Calculated properties

According to G0W0@ωB97X-D3(BJ)//ωB97X-D3(BJ), gaseous HfCl3(NCO) (name: trichloro(isocyanato)hafnium) (remark: not checked against measurements) has a binding energy of occupied level 1 (counted from the highest, with levels of like energy grouped) of 11.7 eV, a binding energy of occupied level 2 (counted from the highest, with levels of like energy grouped) of 12.1 eV, a binding energy of occupied level 3 (counted from the highest, with levels of like energy grouped) of 12.6 eV, a binding energy of occupied level 4 (counted from the highest, with levels of like energy grouped) of 12.8 eV, a binding energy of occupied level 5 (counted from the highest, with levels of like energy grouped) of 13.1 eV and a binding energy of occupied level 6 (counted from the highest, with levels of like energy grouped) of 13.5 eV.
According to G0W0@ωB97X-D3(BJ)//ωB97X-D3(BJ), gaseous Co(C2Me2)(CO)2(NO) (name: (2-butyne)dicarbonyl(nitrosyl)cobalt) (remark: not checked against measurements; spin-contaminated) has a binding energy of occupied level 1 (counted from the highest, with levels of like energy grouped) of 7.6 eV, a binding energy of occupied level 2 (counted from the highest, with levels of like energy grouped) of 7.6 eV, a binding energy of occupied level 3 (counted from the highest, with levels of like energy grouped) of 7.9 eV, a binding energy of occupied level 4 (counted from the highest, with levels of like energy grouped) of 8.3 eV, a binding energy of occupied level 5 (counted from the highest, with levels of like energy grouped) of 8.4 eV and a binding energy of occupied level 6 (counted from the highest, with levels of like energy grouped) of 8.6 eV.